a free-standing (-111) film of 6 cation layers cut from monoclinic (P21/c) HfO2, bare, doped with 2 Sc for Hf and 1 O vacancy per 44 Å² cell, dopants in the outermost cation layer
functional: LDA on r2SCAN+rVV10 geometries
remark: not checked against measurements
solution energy (taking up bixbyite Sc2O3 and giving off monoclinic HfO2): 0.049 eV per Sc
dopant-induced shift in the vacuum-level step ΔE_vac (dopant side minus far side): -0.79 eV